Calculated properties

Crystal  Space group  Case  Method  Remark  Substitution energy [eV]
PdSe2  #205  Pd-site W, on 1 of 8 sublattice sites  PBEsol  -  0.29
beta-Al2TiO5  -  Al-site P, on 1 of 12 sublattice sites  BEEF-vdW  doubtful: it includes the strain energy of another functional's geometry  5.08
FeAl2  #70  Fe-site Rh, on 1 of 16 sublattice sites  LDA  doubtful: it includes the strain energy of another functional's geometry  -0.02
δ-Pd2Al3  -  Pd-site Nb, on 1 of 18 sublattice sites  rMS-RPBEl  doubtful: it includes the strain energy of another functional's geometry  3.82
MoPd12Sn3  P4/mmm  Ga substituting for Sn (site 1 of 2), 1 in 6  PET-OMat-S (machine-learned potential)  -  0.04
CrIr8  I4/mmm  Zn substituting for Ir (next to 1 Cr and 11 Ir), 1 in 24  vdW-DF2  doubtful: it includes the strain energy of another functional's geometry  0.23
Cs3RbBr4  #139  Rb-site K, on 1 of 5 sublattice sites  HSE06  -  0.09
LaGa3  #194  Ga-site Si, on 1 of 18 sublattice sites  r²SCAN+SOC  -  0.25
HgZnSn2Sb4  #82  Sn-site Al (site 2 of 2), on 1 of 8 sublattice sites  r²SCAN+rVV10  -  -0.23
Nb4GeC2Sb  #187  Ge-site Si, on 1 of 4 sublattice sites  r²SCAN  -  0.03
In2Al5As6Sb  #8  Al-site Pb (site 1 of 5), on 1 of 10 sublattice sites  r²SCAN  -  1.84
Mg2Zn5S7  #160  Mg-site Li (site 2 of 2), on 1 of 6 sublattice sites  PET-OMAD-S+D3(BJ) (machine-learned potential)  -  1.12
Ga5As3Te3  Pmm2  Cd substituting for Ga (next to 3 As and 1 Te), 1 in 15  PBEsol  -  0.40
T′-La2CuO4  -  La-site K, on 1 of 10 sublattice sites  BEEF-vdW  doubtful: it includes the strain energy of another functional's geometry  8.64
Mg2Pb2S3Se  #6  S-site Sb (site 3 of 3), on 1 of 12 sublattice sites  r²SCAN+rVV10  -  3.25
tetragonal Pt3Al  #127  Pt-site Bi (site 3 of 3), on 1 of 24 sublattice sites  vdW-DF3-opt1  doubtful: it includes the strain energy of another functional's geometry  1.39
HfSe3  #11  Se-site Al (site 2 of 3), on 1 of 24 sublattice sites  PET-OMat-S+D3(BJ) (machine-learned potential)  -  0.02
InGaSb2  Pm  S substituting for Sb (site 5 of 6), 1 in 12  r²SCAN  doubtful  -0.38
ScIn4N5  Cm  Al substituting for In (site 4 of 4), 1 in 12  LDA  doubtful: it includes the strain energy of another functional's geometry  -2.82
TiNi2  #194  Ni-site Co (site 1 of 2), on 1 of 24 sublattice sites  HSE06  -  0.77
InAlBP3  #156  P-site Ge (next to 1 B), on 1 of 27 sublattice sites  PBEsol  -  2.00
Ta4NiAl  P4/mcc  Sn substituting for Al, 1 in 4  r²SCAN  -  0.93
YNi2GeP  I4mm  Si substituting for Ge, 1 in 5  PBEsol  -  -0.52
RhPd4Zn5  #123  Zn-site Cd (site 1 of 3), on 1 of 20 sublattice sites  HSE06  doubtful: it includes the strain energy of another functional's geometry  0.58
Mg4RhGa  #140  Ga-site Pb, on 1 of 4 sublattice sites  TPSS  doubtful: it includes the strain energy of another functional's geometry  0.74
La4MnOS6  #186  O-site N, on 1 of 4 sublattice sites  PBEsol  not the ground state  4.53
SiN2  Pa-3  Ag substituting for Si, 1 in 16  r²SCAN+D4  -  8.43
Ga2Al3As2Sb3  R3m  Sn substituting for Al (next to 3 As and 1 Sb), 1 in 12  HSE06  -  1.39
W3Mo3Pt2  #99  Pt-site Pd (next to 4 Mo and 8 W), on 1 of 8 sublattice sites  rMS-RPBEl  doubtful: it includes the strain energy of another functional's geometry  0.87
InGa2As2Sb  #119  Ga-site Si, on 1 of 10 sublattice sites  PET-OMat-S+D3(BJ) (machine-learned potential)  -  0.84
LaNiN  #131  N-site O, on 1 of 8 sublattice sites  r²SCAN+rVV10  -  -2.20
Sr3Ni4Cu4  #121  Sr-site Ca, on 1 of 9 sublattice sites  HSE06  -  -0.09